formula & space group & system & method & result \\
\hline
Ba$_{6}$Mg$_{2}$In & Fmmm & - & DFT (PBEsol) & density of states within about 0.2 eV of the Fermi level 1.034 states/eV per atom \\
CrZn4 & I4/m & (110) surface, 4.2 Å film & HSE12s & density of states within about 0.2 eV of the Fermi level 0.400 states/eV per atom; spin polarisation near the Fermi level -15.23 %; largest spin moment on one atom 3.983 μB \\
U$_{2}$SbN$_{2}$ & P$\bar{3}$m1 & - & DFT-LDA & density of states within about 0.2 eV of the Fermi level 1.938 states/eV per atom; spin polarisation near the Fermi level 59.76 %; largest spin moment on one atom 1.008 μB \\
TiCoGe & - & (10-10) film, about 10 Å thick (on the ordered crystal's own axes), with Pd for the outermost Co & SOGGA & density of states within about 0.2 eV of the Fermi level 0.873 states/eV per atom \\
Mg2ZnO3 & - & (001) film, about 13 Å thick ({100} on the underlying cubic axes), with Cu for the outermost Zn & DFT (PBEsol) & density of states within about 0.2 eV of the Fermi level 0.430 states/eV per atom \\
WIr$_{3}$ & Pm$\bar{3}$m & - & r²SCAN+rVV10 & density of states within about 0.2 eV of the Fermi level 0.661 states/eV per atom; mean Fermi velocity 4.719 10⁵ m/s \\
Sc$_{5}$Ni$_{4}$Zn(110) surface & P4/mmm & thickness t = 4.5 Å & DFT (PBEsol) & density of states within about 0.2 eV of the Fermi level 0.895 states/eV per atom \\
Ir$_{2}$Rh(10$\bar{1}$1) surface & P$\bar{3}$m1 & thickness t = 11.0 Å & DFT (PBEsol) & density of states within about 0.2 eV of the Fermi level 1.208 states/eV per atom \\
RhNi$_{2}$Te$_{6}$(11$\bar{2}$0) surface & P$\bar{3}$1m & thickness t = 13.4 Å & DFT (r2SCAN) & density of states within about 0.2 eV of the Fermi level 0.481 states/eV per atom \\
V$_{11}$Pt(001) surface & Immm & thickness t = 12.4 Å & hybrid DFT (HSE06) & density of states within about 0.2 eV of the Fermi level 0.807 states/eV per atom \\
W4Pt5Cu & P4/mmm & - & DFT (PBEsol) & density of states within about 0.2 eV of the Fermi level 0.629 states/eV per atom; shear modulus (Hill average) 147.3 GPa; Young's modulus (Hill average) 378.9 GPa; elastic constant C11 583.6 GPa; elastic constant C12 102.2 GPa; elastic constant C13 212.9 GPa \\
NbGeAs(100) surface & P4/nmm & thickness t = 5.3 Å & DFT-LDA & density of states within about 0.2 eV of the Fermi level 0.957 states/eV per atom \\
LaPdGaAl$_{2}$ & Imm2 & - & HSE12s+SOC & density of states within about 0.2 eV of the Fermi level 0.380 states/eV per atom \\
Ba$_{3}$Al$_{2}$GeSi(010) surface & Imm2 & thickness t = 12.5 Å & DFT (r2SCAN) & density of states within about 0.2 eV of the Fermi level 0.588 states/eV per atom \\
Y$_{3}$RuAl$_{3}$Sn$_{2}$(10$\bar{1}$0) surface & P$\bar{6}$2m & thickness t = 18.6 Å & r²SCAN+SOC & density of states within about 0.2 eV of the Fermi level 0.402 states/eV per atom \\
LaAg$_{2}$Sn & P6$_{3}$/mmc & - & HSE12 & density of states within about 0.2 eV of the Fermi level 0.592 states/eV per atom \\